formula, symmetry, system, method, remark, result
α-Sb2Te3, -, Au interstitial (Au_i), r2SCAN+rVV10 with HSE06 band edges, a lower state may be missing; this method missed its lab check, highest stable charge 1 e; lowest stable charge -1 e
wurtzite BeO, -, Ar interstitial (Ar_i), HSE06, the carriers may be the host's own; a lower state may be missing; the guest may have taken a host atom's site; this method missed its lab check, highest stable charge 2 e
GaAl3P4, P-43m, "Rh on Ga's site, an ordered alloy", r2SCAN with HSE06 band edges, a charge may not be stable, highest stable charge 2 e
cubic SrTiO3, No. 221, Ca atom occupying a Ti lattice site (Ca_Ti), DD-RSH-CAM, a further charge may be stable, highest stable charge 0.00 e; lowest stable charge -2 e
bixbyite Sc2O3, -, B atom occupying an O lattice site (B_O), r2SCAN with HSE06 band edges, a further charge may be stable, highest stable charge 5 e; lowest stable charge -3 e
monoclinic ordered In0.125Al0.875N, No. 8, "Sc atom occupying an Al lattice site (Sc_Al), chemically ordered alloy, 2a site, 4 N neighbors, mean bond length 1.91 Å", DD-RSH-CAM, -, highest stable charge 1 e; lowest stable charge 0.00 e
Al7BN8, Cm, "Co on B's site, an ordered alloy", r2SCAN with HSE06 band edges, a charge may not be stable; this method missed its lab check, highest stable charge 2 e
monoclinic ordered Ga0.125Al0.875N, No. 8, "Sr atom occupying a Ga lattice site (Sr_Ga), alloy with an ordered atomic arrangement", r2SCAN with HSE06 band edges, a further charge may be stable; this method missed its lab check, highest stable charge 0.00 e; lowest stable charge -1 e
Ge4SeS3, P-1, "interstitial Pt, an ordered alloy", r2SCAN+rVV10 with HSE06 band edges, a lower state may be missing; a further charge may be stable; a charge may not be stable, highest stable charge 2 e; lowest stable charge 0.00 e
1T-HfS2, -, Ni atom occupying a Hf lattice site (Ni_Hf), HSE06, this method missed its lab check, highest stable charge 0.00 e; lowest stable charge -2 e
zincblende CdTe, No. 216, B interstitial (B_i), HSE06, a lower state may be missing; this method missed its lab check, highest stable charge 3 e; lowest stable charge 0.00 e
monoclinic BiSbTe3, No. 10, "Sn atom occupying a Bi lattice site (Sn_Bi), alloy with an ordered atomic arrangement", DD-RSH-CAM, this method missed its lab check, highest stable charge 0.00 e; lowest stable charge -1 e
rhombohedral ZnInGaO4, No. 160, Co interstitial (Co_i), HSE06, a lower state may be missing; a charge may not be stable; a further charge may be stable; this method missed its lab check, highest stable charge 3 e
cubic ordered Mg0.75Cd0.25Te, No. 215, "Ru atom occupying a Mg lattice site (Ru_Mg), alloy with an ordered atomic arrangement", r2SCAN+rVV10 with HSE06 band edges, -, highest stable charge 2 e; lowest stable charge -1 e
hexagonal GaN, -, B atom occupying a Ga lattice site (B_Ga), DD-RSH-CAM, -, highest stable charge 1 e; lowest stable charge 0.00 e
InAl3P4, P-43m, "Na on In's site, an ordered alloy", r2SCAN with HSE06 band edges, -, highest stable charge 1 e; lowest stable charge -2 e
ferroelectric LiTaO3, No. 161, Cd atom occupying a Li lattice site (Cd_Li), DD-RSH-CAM, a further charge may be stable; this method missed its lab check, highest stable charge 1 e; lowest stable charge 0.00 e
Ge4Se3S, P-1, "Gd on Ge's site, an ordered alloy, on the 2i site with 1 S + 2 Se neighbours at a mean 2.53 Å", DD-RSH-CAM, a further charge may be stable; this method missed its lab check, highest stable charge 1 e; lowest stable charge 0.00 e
α-MoTe2, -, Ag interstitial (Ag_i), r2SCAN+rVV10 with HSE06 band edges, a lower state may be missing, highest stable charge 1 e; lowest stable charge 0.00 e
GaAlSb2, P-4m2, "P on Al's site, an ordered alloy", HSE06, -, highest stable charge 2 e; lowest stable charge 0.00 e
MgZn3Se4, P-43m, "interstitial Si, an ordered alloy", HSE06, a lower state may be missing; the guest may have taken a host atom's site; this method missed its lab check, highest stable charge 4 e
tetragonal perovskite PbTiO3, -, Rh atom occupying a Ti lattice site (Rh_Ti), r2SCAN with HSE06 band edges, a charge may not be stable, highest stable charge 2 e
tetragonal ordered Mg0.5Zn0.5Se, No. 115, "Ta interstitial (Ta_i), alloy with an ordered atomic arrangement", DD-RSH-CAM, a lower state may be missing; a charge may not be stable; this method missed its lab check, highest stable charge 5 e
MgAl2O4 spinel, No. 227, Ir atom occupying a Mg lattice site (Ir_Mg), HSE06, a further charge may be stable, highest stable charge 3 e; lowest stable charge -3 e